DFT results

zinc-blende ZnS, (110)-oriented surface, slab thickness = 7.6 Å by rev-vdW-DF2 (remark: doubtful: it includes the strain energy of another functional's geometry) -> specific surface energy 0.6 J m⁻²
ferric oxide (Fe₂O₃) (R3̄c) by HSEsol -> largest local magnetic moment (spin contribution) 0.890 μ_B [observed: Fe2O3 (α, corundum, R-3c): ordered moment = 5 μB (for Fe)]
Ta2F (Fmmm), neutral F vacancy, 36-atom cell, Ta-rich by r2SCAN+rVV10 (remark: doubtful: it includes the strain energy of another functional's geometry) -> formation enthalpy 2.7 eV
ordered PbS₀.₈Se₀.₂ (C2/m), neutral sulfur vacancy (site 2 of 2), simulation box of 30 atoms by DFT (PBEsol) -> mean outward NN displacement Δr around the defect -0.070 Å, maximum host-atom displacement 0.085 Å
BeZnTa6Ga2 (Amm2) by DFT (PBEsol) -> mean nearest-neighbour (NN) separation for zinc 2.268 Å
CoAuSb₄ (P2/m) by DFT (PBEsol) -> minimum optical phonon frequency ω_min at the Γ point (imaginary modes negative) 76.15 cm-1
NbPS (Immm), neutral S-on-P antisite, 30-atom cell, from the pure elements by DFT (PBE) -> formation enthalpy 0.5 eV
TiSSe (P3m1), two-dimensional crystal, 5-layer by DFT-LDA -> energy of cleavage 0.3 J m⁻²